{"formula": "amorphous HfO2 film surface with an areal OH density of 6.7/nm²", "case": "reaction O-H* + HfCp(NMe2)3 → O-Hf(C5H5)(NMe2)2* + HNMe2 (HfCp(NMe2)3 = (cyclopentadienyl)tris(dimethylamido)hafnium) at a full inhibitor layer of 1,2,4-triazole (bound by triazole + OH* → C2H2N3* + H2O; 4.2 per nm²), less one molecule per cell,, in-plane cell area 1.19 nm², pressure of the gas 10 Pa", "xc": "transition-state theory on optB88-vdW//r²SCAN+rVV10", "remark": "not checked against measurements; a surface atom is drawn up, over an unknown barrier; from a constrained structure, not a true saddle; one patch of a glass that a learned potential made; the top may be a constrained point on the way into the layer; with estimated vibrations", "base-10 logarithm of the per-site net rate in s⁻¹ at 150 °C, assuming no competing reactions": -7.9, "base-10 logarithm of the per-site net rate in s⁻¹ at 250 °C, assuming no competing reactions": -7.5, "base-10 logarithm of the per-site net rate in s⁻¹ at 350 °C, assuming no competing reactions": -7.3}
{"formula": "bare (100) face of TiN", "case": "reaction [C4H9S]* + ZrCp(NMe2)3 → NMe2* + [C4H9S]Zr(C5H5)(NMe2)2 (ZrCp(NMe2)3 = (cyclopentadienyl)tris(dimethylamido)zirconium) at a full inhibitor layer of butanethiol (bound by BuSH → C4H9S* + ½ H2; 5.6 per nm²), in-plane cell area 1.78 nm², pressure of the gas 10 Pa", "xc": "transition-state theory on r²SCAN+rVV10", "remark": "not checked against measurements; a structure isn't fully relaxed; from a constrained structure, not a true saddle; the final products' energy is unknown; the reference layer relaxed to a lower form; with estimated vibrations", "base-10 logarithm of the per-site net rate in s⁻¹ at 150 °C, assuming no competing reactions": -87.6, "base-10 logarithm of the per-site net rate in s⁻¹ at 250 °C, assuming no competing reactions": -72.2, "base-10 logarithm of the per-site net rate in s⁻¹ at 350 °C, assuming no competing reactions": -61.7}
{"formula": "hydroxylated monoclinic ZrO2(-111), with 4.5 bridging OH per nm²", "case": "reaction [C4H10O3P]H* + Ru(EtCp)2 → [C4H10O3P]Ru(EtCp)* + EtCpH (Ru(EtCp)2 = bis(ethylcyclopentadienyl)ruthenium) at a full inhibitor layer of butylphosphonic acid (bound by BuPO3H2 + OH* → PC4H10O3* + H2O; 4.5 per nm²), 1.33 nm² cell, gas at 10 Pa", "xc": "transition-state theory on optB88-vdW//r²SCAN+rVV10", "remark": "not checked against measurements; the reference layer relaxed to a lower form; with estimated vibrations", "base-10 logarithm of the per-site net rate in s⁻¹ at 150 °C, assuming no competing reactions": -25.6}
{"formula": "amorphous SiO2 film surface with an areal OH density of 4.1/nm²", "case": "reaction [C4H12NSi]* + Mo(PhEt)2 → [C4H12NSi]Mo(PhEt)* + PhEt (Mo(PhEt)2 = bis(ethylbenzene)molybdenum) at a full inhibitor layer of bis(dimethylamino)dimethylsilane (bound by SiMe2(NMe2)2 + H* → SiC4H12N* + C2H7N; 2.1 per nm²), in-plane cell area 1.45 nm², pressure of the gas 10 Pa", "xc": "transition-state theory on optB88-vdW//r²SCAN+rVV10", "remark": "not checked against measurements; from a constrained structure, not a true saddle; one patch of a glass that a learned potential made; the slab has a lower form; with estimated vibrations", "base-10 logarithm of the per-site net rate in s⁻¹ at 250 °C, assuming no competing reactions": -11.6, "base-10 logarithm of the per-site net rate in s⁻¹ at 350 °C, assuming no competing reactions": -9.8}
{"formula": "clean Mo(110)", "case": "reaction Mo(CO)6 → Mo(CO)5* + CO* at a full inhibitor layer of octylphosphonic acid (bound by OctPO3H2 → PC8H18O3* + ½ H2; 5.9 per nm²), in-plane cell area 1.54 nm², pressure of the gas 10 Pa", "xc": "transition-state theory on optB88-vdW//r²SCAN+rVV10", "remark": "not checked against measurements; from a constrained structure, not a true saddle; the final products' energy is unknown; the inhibitors move aside, over an unknown barrier; with estimated vibrations", "base-10 logarithm of the per-site net rate in s⁻¹ at 150 °C, assuming no competing reactions": -166.1, "base-10 logarithm of the per-site net rate in s⁻¹ at 250 °C, assuming no competing reactions": -135.0, "base-10 logarithm of the per-site net rate in s⁻¹ at 350 °C, assuming no competing reactions": -113.9}
{"formula": "bare Ru(10-10)", "case": "reaction MoCl5 → MoCl4* + Cl* at a full inhibitor layer of (dimethylamino)trimethylsilane (bound by SiMe3(NMe2) → SiC5H14N* + ½ H2; 2.2 per nm²), less one molecule per cell,, 0.92 nm² cell, gas at 10 Pa", "xc": "transition-state theory on r²SCAN+rVV10", "remark": "not checked against measurements; r2SCAN+rVV10's magnetism here may be an artefact; the product can fall back, so it assumes a further step that takes 1 s; with estimated vibrations", "base-10 logarithm of the per-site net rate in s⁻¹ at 250 °C, assuming no competing reactions": 2.2, "base-10 logarithm of the per-site net rate in s⁻¹ at 400 °C, assuming no competing reactions": 1.8, "base-10 logarithm of the per-site net rate in s⁻¹ at 550 °C, assuming no competing reactions": 1.5}
{"formula": "θ-TaN(0001) slab with a complete layer of NH sitting where the next N atoms would be", "case": "reaction N-H* + SiMe3(NMe2) → N-SiMe3* + HNMe2 (SiMe3(NMe2) = (dimethylamino)trimethylsilane), in-plane cell area 0.89 nm², pressure of the gas 10 Pa", "xc": "transition-state theory on r²SCAN+rVV10", "remark": "this method missed its lab check on sticking probabilities; a structure isn't fully relaxed", "base-10 logarithm of the per-site net rate in s⁻¹ at 150 °C, assuming no competing reactions": -30.7, "base-10 logarithm of the per-site net rate in s⁻¹ at 250 °C, assuming no competing reactions": -25.6, "base-10 logarithm of the per-site net rate in s⁻¹ at 350 °C, assuming no competing reactions": -22.0, "base-10 logarithm of the per-site net rate in s⁻¹ at 450 °C, assuming no competing reactions": -19.5}
{"formula": "hydroxylated wz-ZnO(0001) slab with a bridging OH surface density of 5.6 nm⁻²", "case": "reaction [C4H9S]* + Ru(EtCp)2 → EtCp* + [C4H9S]Ru(EtCp) (Ru(EtCp)2 = bis(ethylcyclopentadienyl)ruthenium) at a full inhibitor layer of butanethiol (bound by BuSH + OH* → C4H9S* + H2O; 5.5 per nm²), less one molecule per cell,, in-plane cell area 1.44 nm², pressure of the gas 10 Pa", "xc": "transition-state theory on optB88-vdW//r²SCAN+rVV10", "remark": "not checked against measurements; from a constrained structure, not a true saddle; the final products' energy is unknown; the polar slab has an unscreened field; with estimated vibrations", "base-10 logarithm of the per-site net rate in s⁻¹ at 150 °C, assuming no competing reactions": -57.9, "base-10 logarithm of the per-site net rate in s⁻¹ at 250 °C, assuming no competing reactions": -47.1, "base-10 logarithm of the per-site net rate in s⁻¹ at 350 °C, assuming no competing reactions": -39.8}
{"formula": "model native oxide of Mo: a-MoO3, 4.1 OH nm⁻²", "case": "reaction O-H* + Ru(tmm)(CO)3 → O-Ru(CO)3(tmm·H)* (Ru(tmm)(CO)3 = tricarbonyl(trimethylenemethane)ruthenium) at a full inhibitor layer of butylphosphonic acid (bound by BuPO3H2 + OH* → PC4H10O3* + H2O; 3.4 per nm²), less one molecule per cell,, in-plane cell area 1.46 nm², pressure of the gas 10 Pa", "xc": "transition-state theory on HSE06-D3(BJ)//r²SCAN+rVV10", "remark": "not checked against measurements; a structure isn't fully relaxed; from a constrained structure, not a true saddle; one patch of a glass that a learned potential made; the product can fall back, so it assumes a further step that takes 1 s; the reference layer relaxed to a lower form; with estimated vibrations", "base-10 logarithm of the per-site net rate in s⁻¹ at 150 °C, assuming no competing reactions": -27.0, "base-10 logarithm of the per-site net rate in s⁻¹ at 250 °C, assuming no competing reactions": -24.4, "base-10 logarithm of the per-site net rate in s⁻¹ at 350 °C, assuming no competing reactions": -22.6}
{"formula": "bare W(110)", "case": "reaction Hf(NEtMe)4 → C12H31HfN4* + H* (by C-H scission; Hf(NEtMe)4 = tetrakis(ethylmethylamido)hafnium) at a full inhibitor layer of aniline (bound by aniline → C6H6N* + ½ H2; 2.7 per nm²), 1.48 nm² cell, gas at 10 Pa", "xc": "transition-state theory on rev-vdW-DF2//r²SCAN+rVV10", "remark": "not checked against measurements; a product has no bond to the surface, and might desorb; assumes that the H is carried off; with estimated vibrations", "base-10 logarithm of the per-site net rate in s⁻¹ at 150 °C, assuming no competing reactions": -7.2, "base-10 logarithm of the per-site net rate in s⁻¹ at 250 °C, assuming no competing reactions": -7.2, "base-10 logarithm of the per-site net rate in s⁻¹ at 350 °C, assuming no competing reactions": -7.2}
{"formula": "bare C54-TiSi2(001) slab", "case": "reaction C5H4N* + H2O → pyridine + OH* at a full inhibitor layer of pyridine (bound by pyridine → C5H4N* + H*; 3.8 per nm²), in-plane cell area 1.57 nm², pressure of the gas 10 Pa", "xc": "transition-state theory on r²SCAN+rVV10", "remark": "this method missed its lab check on layers' densities and losses; other bonds change too; the loss may only thin the layer; the slab has a lower form", "base-10 logarithm of the per-site net rate in s⁻¹ at 150 °C, assuming no competing reactions": -2.2, "base-10 logarithm of the per-site net rate in s⁻¹ at 250 °C, assuming no competing reactions": -1.5, "base-10 logarithm of the per-site net rate in s⁻¹ at 350 °C, assuming no competing reactions": -1.0, "base-10 logarithm of the per-site net rate in s⁻¹ at 450 °C, assuming no competing reactions": -0.6}
{"formula": "Si0.5Ge0.5(100)-(2×1) with the dangling bond of each dimer atom saturated by one H", "case": "reaction Ge-H* + Si3H8 → Ge-SiH(SiH3)2* + H2, in-plane cell area 1.22 nm², pressure of the gas 10 Pa", "xc": "transition-state theory on rev-vdW-DF2//r²SCAN+rVV10", "remark": "this method missed its lab check on sticking probabilities; one random arrangement of the alloy", "base-10 logarithm of the per-site net rate in s⁻¹ at 150 °C, assuming no competing reactions": -15.1, "base-10 logarithm of the per-site net rate in s⁻¹ at 250 °C, assuming no competing reactions": -12.3, "base-10 logarithm of the per-site net rate in s⁻¹ at 350 °C, assuming no competing reactions": -10.3, "base-10 logarithm of the per-site net rate in s⁻¹ at 450 °C, assuming no competing reactions": -8.9}
{"formula": "hydroxyl-covered hexagonal La2O3(0001) (OH coverage 10.0 nm⁻²)", "case": "reaction HfCl4 → HfCl3* + Cl* at a full inhibitor layer of butanethiol (bound by BuSH + OH* → C4H9S* + H2O; 5.8 per nm²), in-plane cell area 1.20 nm², pressure of the gas 10 Pa", "xc": "transition-state theory on rev-vdW-DF2//r²SCAN+rVV10", "remark": "not checked against measurements; an unconfirmed saddle; includes a rearrangement of the surface; other bonds change too; the inhibitors move aside, over an unknown barrier; the product can fall back, so it assumes a further step that takes 1 s; the slab has a lower form; the surface has many forms, and lower ones may exist; with estimated vibrations", "base-10 logarithm of the per-site net rate in s⁻¹ at 150 °C, assuming no competing reactions": -31.6, "base-10 logarithm of the per-site net rate in s⁻¹ at 250 °C, assuming no competing reactions": -28.3, "base-10 logarithm of the per-site net rate in s⁻¹ at 350 °C, assuming no competing reactions": -26.0}
{"formula": "clean Co(0001)", "case": "reaction C2H5O* → C2H5* + O* at a full inhibitor layer of ethanol (bound by EtOH → C2H5O* + ½ H2; 5.4 per nm²), A = 1.47 nm² per cell", "xc": "transition-state theory on rev-vdW-DF2//r²SCAN+rVV10", "remark": "r2SCAN+rVV10 missed its lab check on layers' densities and losses; the loss may only thin the layer; the product can fall back, so it assumes a further step that takes 1 s; the products may lie far above their lowest places; with estimated vibrations", "base-10 logarithm of the per-site net rate in s⁻¹ at 150 °C, assuming no competing reactions": -3.0, "base-10 logarithm of the per-site net rate in s⁻¹ at 250 °C, assuming no competing reactions": -2.5, "base-10 logarithm of the per-site net rate in s⁻¹ at 350 °C, assuming no competing reactions": -2.1, "base-10 logarithm of the per-site net rate in s⁻¹ at 450 °C, assuming no competing reactions": -1.9}
{"formula": "native cobalt oxide, modelled as wurtzite CoO(0001) with 5.7 bridging OH/nm²", "case": "reaction HfCl4 → HfCl3* + Cl* at a full inhibitor layer of 3-hexyne (bound by hexyne + H* → C6H11*; 2.8 per nm²), less one molecule per cell,, in-plane cell area 1.40 nm², pressure of the gas 10 Pa", "xc": "transition-state theory on HSE06-D3(BJ)//r²SCAN+rVV10", "remark": "not checked against measurements; the product can fall back, so it assumes a further step that takes 1 s; with estimated vibrations", "base-10 logarithm of the per-site net rate in s⁻¹ at 150 °C, assuming no competing reactions": -1.8, "base-10 logarithm of the per-site net rate in s⁻¹ at 250 °C, assuming no competing reactions": -1.2, "base-10 logarithm of the per-site net rate in s⁻¹ at 350 °C, assuming no competing reactions": -0.8}
{"formula": "a-Si3N4 with 4.3 NH2/nm² and 4.3 NH/nm²", "case": "reaction N-H* + HfCp(NMe2)3 → N-Hf(C5H5)(NMe2)2* + HNMe2 (HfCp(NMe2)3 = (cyclopentadienyl)tris(dimethylamido)hafnium), in-plane cell area 1.16 nm², pressure of the gas 10 Pa", "xc": "transition-state theory on rev-vdW-DF2//r²SCAN+rVV10", "remark": "this method missed its lab check on sticking probabilities; a lower, reacted state exists; its edge-sharing tetrahedra may be unusually reactive; one patch of a glass that a learned potential made; the slab has a lower form", "base-10 logarithm of the per-site net rate in s⁻¹ at 150 °C, assuming no competing reactions": -0.6, "base-10 logarithm of the per-site net rate in s⁻¹ at 250 °C, assuming no competing reactions": -1.3, "base-10 logarithm of the per-site net rate in s⁻¹ at 350 °C, assuming no competing reactions": -1.8, "base-10 logarithm of the per-site net rate in s⁻¹ at 450 °C, assuming no competing reactions": -2.1}
{"formula": "amorphous Al2O3 film surface with an areal OH density of 7.2/nm²", "case": "reaction O-[C8H11O2Si]* + MoO2Cl2 → O-MoOCl2(O[C8H11O2Si])* at a full inhibitor layer of trimethoxy(phenyl)silane (bound by SiPh(OMe)3 + H* → SiC8H11O2* + CH4O; 1.8 per nm²), in-plane cell area 1.11 nm², pressure of the gas 10 Pa", "xc": "transition-state theory on optB88-vdW//r²SCAN+rVV10", "remark": "not checked against measurements; a higher saddle may lie on the way; an unconfirmed saddle; one patch of a glass that a learned potential made; the product can fall back, so it assumes a further step that takes 1 s; the slab has a lower form; with estimated vibrations", "base-10 logarithm of the per-site net rate in s⁻¹ at 250 °C, assuming no competing reactions": -4.1, "base-10 logarithm of the per-site net rate in s⁻¹ at 400 °C, assuming no competing reactions": -6.4, "base-10 logarithm of the per-site net rate in s⁻¹ at 550 °C, assuming no competing reactions": -7.9}
{"formula": "clean Ir(111)", "case": "reaction MoCl5 → MoCl4* + Cl* at a full inhibitor layer of aniline (bound by aniline → aniline*; 1.3 per nm²), in-plane cell area 1.59 nm², pressure of the gas 10 Pa", "xc": "transition-state theory on rev-vdW-DF2//r²SCAN+rVV10", "remark": "not checked against measurements; with estimated vibrations", "base-10 logarithm of the per-site net rate in s⁻¹ at 250 °C, assuming no competing reactions": 4.1, "base-10 logarithm of the per-site net rate in s⁻¹ at 400 °C, assuming no competing reactions": 4.1, "base-10 logarithm of the per-site net rate in s⁻¹ at 550 °C, assuming no competing reactions": 4.0}
{"formula": "clean Cu(100)", "case": "reaction Ru(tmm)(CO)3 → Ru(tmm)(CO)2* + CO* (Ru(tmm)(CO)3 = tricarbonyl(trimethylenemethane)ruthenium), in-plane cell area 1.01 nm², pressure of the gas 10 Pa", "xc": "transition-state theory on optB88-vdW//r²SCAN+rVV10", "remark": "r2SCAN+rVV10 missed its lab check on sticking probabilities; a higher saddle may lie on the way; the adsorbed molecule has a nearly broken bond; the product can fall back, so it assumes a further step that takes 1 s", "base-10 logarithm of the per-site net rate in s⁻¹ at 150 °C, assuming no competing reactions": 1.4, "base-10 logarithm of the per-site net rate in s⁻¹ at 250 °C, assuming no competing reactions": 1.1, "base-10 logarithm of the per-site net rate in s⁻¹ at 350 °C, assuming no competing reactions": -0.9, "base-10 logarithm of the per-site net rate in s⁻¹ at 450 °C, assuming no competing reactions": -2.5}
{"formula": "Si(100)-(2×1), with one H on each dimer atom, carrying the product of Si-H* + Mo(NMe2)4 → Si-Mo(NMe2)3* + HNMe2", "case": "reaction Mo(NMe2)3* + H2 → MoH(NMe2)2* + HNMe2, in-plane cell area 1.18 nm², pressure of the gas 10 Pa", "xc": "transition-state theory on rev-vdW-DF2//r²SCAN+rVV10", "remark": "not checked against measurements; a lower path may exist; the precursor's own reaction is doubtful", "base-10 logarithm of the per-site net rate in s⁻¹ at 150 °C, assuming no competing reactions": -7.9, "base-10 logarithm of the per-site net rate in s⁻¹ at 250 °C, assuming no competing reactions": -5.9, "base-10 logarithm of the per-site net rate in s⁻¹ at 350 °C, assuming no competing reactions": -4.5, "base-10 logarithm of the per-site net rate in s⁻¹ at 450 °C, assuming no competing reactions": -3.4}
{"formula": "disordered RuO2 on Ru(0001) with an OH density of 3.8 nm⁻² (ruthenium native-oxide model)", "case": "reaction O-H* + Hf(NMe2)4 → O-Hf(NMe2)3* + HNMe2 (Hf(NMe2)4 = tetrakis(dimethylamido)hafnium) at a full inhibitor layer of 3-hexyne (bound by hexyne → C6H10*; 0.6 per nm²), in-plane cell area 1.57 nm², pressure of the gas 10 Pa", "xc": "transition-state theory on r²SCAN+rVV10", "remark": "not checked against measurements; an unconfirmed saddle; one patch of a glass that a learned potential made; the separated products may be too high; with estimated vibrations", "base-10 logarithm of the per-site net rate in s⁻¹ at 150 °C, assuming no competing reactions": 4.1, "base-10 logarithm of the per-site net rate in s⁻¹ at 250 °C, assuming no competing reactions": 4.1, "base-10 logarithm of the per-site net rate in s⁻¹ at 350 °C, assuming no competing reactions": 4.0}
{"formula": "clean Rh(111)", "case": "reaction [C6H5N]H* + Ru(EtCp)2 → [C6H5N]Ru(EtCp)* + EtCpH (Ru(EtCp)2 = bis(ethylcyclopentadienyl)ruthenium) at a full inhibitor layer of aniline (bound by aniline → C6H6N* + ½ H2; 3.0 per nm²), in-plane cell area 0.99 nm², pressure of the gas 10 Pa", "xc": "transition-state theory on rev-vdW-DF2//r²SCAN+rVV10", "remark": "not checked against measurements; crowded by its periodic images; its electronic state is in doubt; r2SCAN+rVV10's magnetism here may be an artefact; with estimated vibrations", "base-10 logarithm of the per-site net rate in s⁻¹ at 150 °C, assuming no competing reactions": -18.0, "base-10 logarithm of the per-site net rate in s⁻¹ at 250 °C, assuming no competing reactions": -14.7, "base-10 logarithm of the per-site net rate in s⁻¹ at 350 °C, assuming no competing reactions": -12.5}
{"formula": "bare Ge(100) in the p(2×2) buckled-dimer reconstruction", "case": "reaction Si2H6 → SiH3* + SiH3*, in-plane cell area 1.28 nm², pressure of the gas 10 Pa", "xc": "transition-state theory on r²SCAN+rVV10", "remark": "this method missed its lab check on sticking probabilities; a higher saddle may lie on the way; a lower path may exist; an unconfirmed saddle; the product may have a lower form; with estimated vibrations", "base-10 logarithm of the per-site net rate in s⁻¹ at 150 °C, assuming no competing reactions": -3.1, "base-10 logarithm of the per-site net rate in s⁻¹ at 250 °C, assuming no competing reactions": -2.5, "base-10 logarithm of the per-site net rate in s⁻¹ at 350 °C, assuming no competing reactions": -2.1, "base-10 logarithm of the per-site net rate in s⁻¹ at 450 °C, assuming no competing reactions": -1.8}